[PBEsol] ZrTiN2 (space group C2/m): density of states within about 0.4 eV of the Fermi level = 0.399 states/eV per atom
[PET-OMat-S (machine-learned potential)] HfMnGe (space group P-62m, #189), under uniaxial strain of +1.5% in the [0001] direction: volume = 16.0 Å³/atom
[PET-OMAD-S (machine-learned potential)] CaSnBi2 (space group P4/mmm): formation energy = -0.45 eV/atom
[r²SCAN] niobium dioxide (NbO2) (space group C2/m, #12), under uniaxial strain of -1.5% in the [001] direction (remark: doubtful: the average over energy may be far from the value at the Fermi level itself, and can even change the other way): density of states within about 0.4 eV of the Fermi level = 0.289 states/eV per atom
[r²SCAN] GeSi7 (space group Pmm2, #25) (remark: doubtful): mean electron effective mass = 0.35 m_e
[LDA] Cd3Cu5O8 (space group Imm2), on the lattice of Cd3Sn5O8: density of states within about 0.4 eV of the Fermi level = 0.397 states/eV per atom, largest spin moment on one atom = 0.001 μB
[WC] Mg7V (space group Fm-3m) (remark: not the ground state): density of states within about 0.2 eV of the Fermi level = 0.757 states/eV per atom, spin polarisation near the Fermi level = 10.16 %, largest spin moment on one atom = 2.642 μB
[PBE] MnCoB2 (space group Pmn21, #31), under uniaxial strain of +1.2% in the [001] direction: density of states within about 0.2 eV of the Fermi level = 0.508 states/eV per atom, spin polarisation near the Fermi level = -46.90 %, largest spin moment on one atom = 1.801 μB, energy relative to the unstrained cell = 1.261 meV/atom, uniaxial stress, positive in tension = 4.330 GPa